Simulation summary

Crystal & Functional & Remark & E$_{TS}$ − E$_{IS}$, with the adsorbed reactant as initial state [eV] \\
\hline
the reaction CH2CHCH(CH2)O* → CH2CHCHCH2* + O* on Mo(110) & r2SCAN+rVV10//rev-vdW-DF2 & the same calculation in rev-vdW-DF2 missed its lab check & 0.11 \\
OH* dissociation to H* and O* on the Ru(10-15) surface & rev-vdW-DF2 & this method missed its lab check & 0.87 \\